DFT results

- Pt(111) (clean surface), surface Pt atom (bonded to 11 Pt, and to Al of the adsorbate; 2.2 Å below the adsorbate-free surface's top heavy atom; one of 3 alike) beside the adsorbed product of the step AlMe2* → AlMe* + Me* (earlier: AlMe3 monomer dissociates at its bond to Me), 0.94 nm⁻² coverage: r2SCAN+rVV10 (remark: one Me had left the Al atom beforehand, which the equation doesn't show; the program warned about the relaxation's electronic state; the product may have lower forms) shortest bond length Pt-Pt 2.72 Å, longest bond length Pt-Pt 2.81 Å, bond length Pt-Al (to the adsorbate) 2.66 Å